Ba₃Y₂MoO₉ (space group #164) / PET-OMat-S (machine-learned potential) / lowest zone-center optical phonon frequency (negative if imaginary): -78.77 1/cm